Simulation summary

[rev-vdW-DF2] HfMoS2Te2 (space group P3m1): electronic DOS in a window of about ±0.2 eV centered on the Fermi energy = 0.415 states/eV per atom
[OFR2] CaYAg2Ga4 (space group Amm2), [100] axis strained uniaxially by -3%: electronic DOS in a window of about ±0.2 eV centered on the Fermi energy = 0.305 states/eV per atom
[DFT-PBEsol] EuMnAlIn2 (space group P4/mmm) (remark: doubtful): electronic DOS in a window of about ±0.2 eV centered on the Fermi energy = 0.775 states/eV per atom
[DFT (r2SCAN)] CoFe6 (space group R-3m): electronic DOS in a window of about ±0.2 eV centered on the Fermi energy = 1.606 states/eV per atom
[hybrid DFT (HSE06)] Pd2ZrPb3 (space group Fmm2): electronic DOS in a window of about ±0.2 eV centered on the Fermi energy = 0.400 states/eV per atom, shear modulus (VRH average) = 23.37 GPa, isotropic Young's modulus in the Voigt–Reuss–Hill (VRH) scheme = 64.42 GPa, νH = 0.378, longitudinal sound speed in the polycrystalline material = 3.210 km/s, aggregate shear-wave velocity VS = 1.422 km/s
[TPSS] CrMnPd6 (space group P4/mmm), in the CrMnNi6 lattice: electronic DOS in a window of about ±0.2 eV centered on the Fermi energy = 0.751 states/eV per atom, spin polarization around the Fermi energy = 54.40 %, highest spin moment of any atom = 3.238 μB
[DFT (LDA)] BaPbSnBiO6 (space group F-43m): electronic DOS in a window of about ±0.2 eV centered on the Fermi energy = 0.110 states/eV per atom
[optB86b-vdW] TaCr2InB4 (space group Pmmm): electronic DOS in a window of about ±0.2 eV centered on the Fermi energy = 0.491 states/eV per atom
[HSEsol] WMo5Al2 (space group P-4m2): electronic DOS in a window of about ±0.2 eV centered on the Fermi energy = 0.361 states/eV per atom
[DFT-PBEsol] ErOs2 (space group Fd-3m): electronic DOS in a window of about ±0.2 eV centered on the Fermi energy = 2.234 states/eV per atom, spin polarization around the Fermi energy = -50.46 %, highest spin moment of any atom = 2.661 μB
[PBEsol+SOC] YRu3B2 (space group P6/mmm), in the URu3B2 lattice: electronic DOS in a window of about ±0.2 eV centered on the Fermi energy = 0.606 states/eV per atom
[DFT (LDA)] A15 Ta3Au (space group Pm-3n), [110] axis strained uniaxially by -2.4%: electronic DOS in a window of about ±0.2 eV centered on the Fermi energy = 1.437 states/eV per atom
[r2SCAN+rVV10] Sc4RuCu2Zn (space group R-3m), on the lattice of Sc4RuPd2Zn: electronic DOS in a window of about ±0.2 eV centered on the Fermi energy = 0.636 states/eV per atom
[r2SCAN+SOC] Rh5Al3 (space group Cmmm): electronic DOS in a window of about ±0.2 eV centered on the Fermi energy = 0.537 states/eV per atom
[hybrid DFT (HSE06)] cobalt digermanide (space group I4/mcm): electronic DOS in a window of about ±0.2 eV centered on the Fermi energy = 0.271 states/eV per atom
[DFT-PBEsol] NbW2CN2 (space group Amm2), -3% strain along the [100] axis, no transverse cell relaxation: electronic DOS in a window of about ±0.2 eV centered on the Fermi energy = 0.298 states/eV per atom, total energy per atom referenced to zero strain = 27.34 meV/atom, σ (uniaxial, tension positive) = -28.66 GPa